- Si(100)-(2×1), with one Cl on each dimer atom, etch step (*Si)SiCl3 + F(g) → *Si• + SiCl3F(g) (F• breaking the last Si-Si back bond; once the site has reacted with 2 Cl2), 1.18 nm² cell: HSE06-D3(BJ)//r²SCAN+rVV10 (remark: this method missed its lab check on barriers; includes the strain of a crowded layer; no saddle was found; semilocal DFT tends to lower or remove radicals' barriers) overall activation barrier including product desorption (maximum energy increase from any state to a subsequent one) 0.39 eV
- hexagonal lanthanum oxide (#164), complex of N at the O position and Al at the La position, in its lowest form at each charge: DD-r²SCAN (remark: the supercell may bias an open shell's anisotropy; not checked against measurements) slope of defect formation energy vs. (001) biaxial tensile strain, charge state +2, Fermi level at VBM 150 meV/%, strain derivative of the defect formation energy for uniaxial stress along [100] (tensile strain positive), charge state +2, EF at the VBM, minimum over defect orientations -51 meV/%, maximum strain derivative of the defect formation energy over orientations, uniaxial tension along [100], charge state +2, Fermi level at the VBM 88 meV/%
- AlN (aluminum nitride), complex of a N interstitial and Zr at the Al position, charge +1, spin 1/2, about C1 symmetry, nucleus: Zr with 6 N at 2.03 to 2.66 Å, part of the defect, 2.06 Å from the atom with the most spin: DD-PBE0 on HSE06 geometries CQ(⁹¹Zr) 43.0 MHz, net spin within the atom's Voronoi cell -0.012 electrons
- 4H-silicon carbide (#186), K at the Si position, 4H polytype, quasi-cubic (k) Si site, charge +1, 2 unpaired electrons: DFT-r2SCAN K off-centering distance d_off 0.01 Å
- monoclinic ZrO2 (P21/c), Ti on Zr's site next to a vacancy of O, charge -1, spin 1/2, on the O site with 3 Zr at a mean 2.09 Å, about C1 symmetry, nucleus: O with 3 Zr at 2.12 to 2.26 Å and 1 Ti at 2.18 Å, 2.18 Å from the atom with the most spin: r²SCAN on HSE06 geometries (remark: in a test radical the isotropic part was over 25% off the all-electron value) a_iso(¹⁷O) 1.45 MHz, ¹⁷O anisotropic hfi parameter (A∥ − a)/2 2.30 MHz
- Ga/Cu(100) (single adatom): DFT-PBEsol (remark: the same calculation in r2SCAN+rVV10 missed its lab check on barriers) adatom migration barrier for hopping in the most favorable direction 0.454 eV, energy barrier for the exchange mechanism with a surface atom 0.800 eV
- isolated Mn adatom at the A-type step (square microfacet) of Zn(0001): transition-state theory on PBEsol with r²SCAN+rVV10's prefactor (remark: the same calculation in r2SCAN+rVV10 missed its lab check on barriers; the adatom is metastable, as it's lower once it enters or rearranges the surface; the prefactor is assumed, and may be tenfold off) k_terrace per path for hopping (T = 25 °C) 4.6e+09 s⁻¹, k_terrace per path for hopping (T = 100 °C) 1.6e+10 s⁻¹, k_terrace per path for hopping (T = 250 °C) 7.1e+10 s⁻¹
- silylation Ru(CH2CHCH2)2(cod) + SiH4 = Ru(CH2CHCH2)(SiH3)(cod) + CH3CHCH2, gas phase, cod: 1,5-cyclooctadiene: ωB97X-D3(BJ) activation entropy ΔS‡ at 298 K and 1 bar for the singlet pathway from isolated reactants -129.5 J/(mol K), change in zero-point energy on going from the free reactants to the singlet transition state 2.4 kJ mol⁻¹
- Ru2Al3 (I4/mmm), B trapped at a vacancy of Al, the lowest of the inequivalent Al sites, B next to 4 Ru and 1 Al, including the vacancy's formation, B taken from B2H6 with release of H2, removed Al referred to the pure element: PBEsol on rescaled r²SCAN geometries (remark: not checked against measurements) dissolution energy neglecting zero-point vibrations 1.20 eV, ZPE-corrected solution energy (ZPE from r2SCAN) 0.86 eV
- (0001)-oriented α-phase Al2O3 (initially adsorbate-free) with 2 Cl substituted per O removed, at 2.9 O removed per nm², 1.37 nm² cell: r²SCAN+rVV10 (remark: a rebuilt layer, which a real surface needn't reach) broken back-bond count per simulation cell 5
- clean ruthenium (0001) surface, ordered monolayer of the sulfonic acid C6H6O3S (R-SO3H → RSO3* + ½ H2, R = phenyl): r²SCAN+rVV10 on rev-vdW-DF2 geometries (remark: this kind of calculation missed its lab check) grafting density giving the lowest per-molecule energy (of 3.17, 3.97 and 4.54) 4.54 molecules/nm²
- In-Ga-Zn oxide (amorphous, 1:3:2 metal atomic ratio), H atom (neighbours Zn at 1.82 Å (which has 3 O), In at 1.96 Å (4 O), Zn at 2.00 Å (3 O); nearest O at 2.63 and 2.84 Å) at interstitial H (charge -1; as H on metal; nearest metals Zn at 1.8 Å, In at 2.0 Å, Zn at 2.0 Å, Ga at 3.1 Å and Zn at 3.6 Å): LAK on r²SCAN geometries (remark: such values missed their lab check, which had only other elements; a learned potential made the glass; usually not the lowest form at this charge; includes a lasting rearrangement of the glass; the sign means little, as η is near 1) electric quadrupole coupling constant C_Q of the ²H nucleus 0.037 MHz, electric-field-gradient (EFG) asymmetry η 0.93